First-principles data

| compound | symmetry | system | method | result |
|---|---|---|---|---|
| Ba3HfTi2O9 | Pmm2 | under biaxial strain of +1.6% in the (001) plane, other dimensions fixed | DFT-PBE | energy difference ΔE with respect to the unstrained lattice 7.320 meV/atom; ⟨σ_∥⟩ (tension positive) 5.436 GPa |
| Ba2ScTaO6 | Pmm2 | +3% uniaxial strain along [100], other dimensions held | MACE-MPA-0 (machine-learned potential) | energy difference ΔE with respect to the unstrained lattice 10.49 meV/atom; σ_uniaxial (tensile > 0) 7.302 GPa |